First-principles data

[HSE06] O interstitial near the m-HfO2(001)/a-SiO2 interface, 0.3 Å into the monoclinic HfO2 from interface 2, bonded to 2 O at charge +2, bonded to 2 Hf + 1 Si at charge -2 (remark: one site in one model; a metastable level; this method missed its lab check): Et − EV (0/-1, m-HfO2) = 2.81 eV, EC(m-HfO2) − E(0/-1) = 2.87 eV, thermodynamic transition level ε(0/-1) relative to the valence band maximum of amorphous SiO2 = 3.42 eV, Ec − E(0/-1), amorphous SiO2 = 4.05 eV, Et − EV (-1/-2, m-HfO2) = 2.21 eV, EC(m-HfO2) − E(-1/-2) = 3.47 eV